Computed values

| compound | system | functional | remark | result |
|---|---|---|---|---|
| CH3C(CH3)N(ads) → CH3C(CH2)N(ads) + H(ads) on Si-terminated NiSi2(111) | - | optB88-vdW//rev-vdW-DF2 | not checked against measurements | reaction energy (each species adsorbed separately) 0.00 eV |
| the reaction Ni(acac)2* → Ni(acac)* + acac* on Al/Ni-terminated NiAl(110) precovered with 12.2 Al per nm² | 1.64 nm² cell, acac: acetylacetonate | optB88-vdW//rev-vdW-DF2 | the same calculation in rev-vdW-DF2 missed its lab check on clean surfaces' barriers; the barrier may be far too high, as the path may not begin at the reactant's lowest pose; the saddle has no imaginary mode on a rigid slab; the saddle is mainly another motion than the bond's breaking; it binds differently on the clean surface; the clean surface's value is doubtful | energy of the transition state less that on the clean surface, both relative to the gas -1.30 eV |